SiO2(101) (α-cristobalite, 4.9 single silanols/nm²), band of the Si-O stretch of OH bonded to Si (one mode per cell) at the reacting site before the step O-HfCl(OH)2* + H2O → O-Hf(OH)3* + HCl (earlier: HfCl4 binds at O-H and loses Cl as HCl, then H2O replaces the grafted group's Cl with OH, releasing HCl (twice)), 1.6 nm² surface cell by r2SCAN+rVV10 -> mean length of the bonds involved in the stretch 1.615 angstrom, longitudinal interatomic force constant (Cartesian IFC) of the bond 28.3 eV/Å²
amorphous InGaZnO4 with 6.9 OH/nm², band of the O-H stretch of OH bonded to Ga and In (one mode per cell) at the reacting site after the step O-SiH2(NHtBu)* + H2O → O-SiH2(OH)* + tBuNH2 (earlier: SiH2(NHtBu)2 binds at O-H and loses NHtBu as tBuNH2), 1.2 nm² surface cell by rev-vdW-DF2 (remark: one small patch, and a learned potential made the glass; the product may have lower forms) -> mean length of the bonds involved in the stretch 0.976 angstrom
hydroxylated monoclinic HfO2(-111), with 2.3 terminal OH and 2.3 bridging OH per nm², band of the antisymmetric Ru-C stretch of CH bonded to two C and Ru (one mode per cell) at the reacting site after the step O-H* + RuCp2 → O-Ru(C5H5)* + CpH, 1.3 nm² cell by PBEsol (remark: the product may have lower forms) -> mean length of the bonds involved in the stretch 2.135 angstrom
β-phase Si3N4 (0001) surface with areal densities of 6.0 NH2/nm² and 6.0 NH/nm², band of the C-H stretch of CH bonded to two C (5 modes per cell) at the reacting site after the step N-H* + SiPh(OMe)3 → N-SiPh(OMe)2* + MeOH, 1.5 nm² surface cell by r2SCAN+rVV10 (remark: the product may have lower forms) -> mean length of the bonds involved in the stretch 1.086 angstrom, longitudinal interatomic force constant (Cartesian IFC) of the bond 31.8 eV/Å²
Ge(100)-(2×1), with one SH and one H on each dimer, and every SH on the same side of the row, band of the S-H stretch of weakly hydrogen-bonded SH bonded to Ge (one mode per cell) at the reacting site before the step S-H* + HfCl4 → S-HfCl3* + HCl, 1.3 nm² cell by PBEsol -> mean length of the bonds involved in the stretch 1.370 angstrom
OH-terminated α-Al2O3(0001) with 15.3 bridging OH nm⁻², band of the Al-O stretch of OH bonded to two Al (2 modes per cell) at the reacting site after the step O-H* + Si(nPr)Cl3 → O-Si(nPr)Cl2* + HCl, 1.4 nm² surface cell by PBEsol (remark: the product may have lower forms) -> mean length of the bonds involved in the stretch 1.813 angstrom
H-terminated Si(110) (apart from the reaction site), band of the Si-H stretch of SiH bonded to three Si (one mode per cell) beside the reacting site before the step SiH3CH3(g) → SiH2CH3* + H* (at two bonded surface atoms (bare Si and bare Si)), 1.3 nm² surface cell by r2SCAN+rVV10 -> mean length of the bonds involved in the stretch 1.493 angstrom, longitudinal interatomic force constant (Cartesian IFC) of the bond 16.0 eV/Å²
adsorbate-free Ir(111), band of the Ir-C stretch of CH2 bonded to C and Ir (mixed with the skeletal bend at CH2 bonded to two C; one mode per cell) at the reacting site after the step Ru(EtCp)2 → C14H17Ru* + H* (Ru(EtCp)2 dissociates at a C-H bond of an ethyl's CH3), 1.0 nm² surface cell by PBEsol (remark: the product may have lower forms) -> mean length of the bonds involved in the stretch 2.120 angstrom